Calculations on the reaction Ga-O-H* + Sn(NMe2)4 → Ga-O-Sn(NMe2)3* + HNMe2 (next cycle's ligand exchange; following O-H* + GaMe3 → O-GaMe2* + CH4 and then O-GaMe2* + H2O → O-GaMe(OH)* + CH4 and then O-GaMe(OH)* + H2O → O-Ga(OH)2* + CH4; the grafted Ga is bonded to one O and one OH of the surface) on α-cristobalite SiO2(101) with 4.9 single silanols per nm² (1.63 nm² cell) with RPBE//r²SCAN+rVV10 (remark: not checked against measurements; includes a rearrangement of the surface; the starting surface has a lower form) yield an energy of adsorption of the unreacted species (exothermic taken as negative) of -0.31 eV.